crystal & symmetry & case & method & remark & result \\
\hline
Ga$_3$AlSeTe$_3$S$_2$ & Cm, No. 8 & - & BEEF-vdW & doubtful: it includes the strain energy of another functional's geometry & formation energy referenced to the Cm phases of Ga$_3$AlSeTe$_5$ and Ga$_3$AlSeS$_5$ 54.79 meV atom⁻¹ \\
Cd$_3$Zn$_2$Se$_3$STe & Cm, No. 8 & uniaxial strain ∥ [010]: +2% & CHGNet 0.3.0+D3(BJ) (machine-learned potential) & without LO-TO splitting & maximum zone-center phonon frequency (no LO-TO splitting) 238 1/cm \\
HfTi$_2$SiC$_4$ & P3m1, No. 156 & (0001) biaxial strain, ε = +1.6% & DFT (r2SCAN) & - & lowest zone-center optical phonon frequency (negative if imaginary) 85.22 1/cm \\
Mg$_4$ZnS$_5$ & R3m, No. 160 & in the unit cell of Mg$_4$ZnSe$_5$ & DFT (r2SCAN) & - & lowest zone-center optical phonon frequency (negative if imaginary) 50.67 1/cm; mean electronic dielectric constant ε$_∞$ 4.069; static refractive index n(0) averaged over directions 2.017; linear birefringence (e-ray index minus o-ray index) -0.029 \\
CaMnF$_6$ & R$\bar{3}$, No. 148 & - & hybrid DFT (HSE06) & without LO-TO splitting & maximum zone-center phonon frequency (no LO-TO splitting) 653 1/cm \\
InGa$_3$Te$_3$S & P3m1, No. 156 & under an applied pressure of 1 GPa & rVV10 & - & average volume per atom 30 Å³ per atom \\
Ag$_2$ZnSnSe$_3$S & Cm, No. 8 & - & DFT (r2SCAN) & - & average of the 4 shortest interatomic distances from the Ag site 2.620 Å \\
GeSi3 & P2/m & -1.5% biaxial strain in the (010) plane, other dimensions held & DFT (PBEsol) & - & E$_{strained}$ − E$_{unstrained}$ 6.492 meV atom⁻¹; ⟨σ$_∥$⟩ (tension positive) -3.450 GPa \\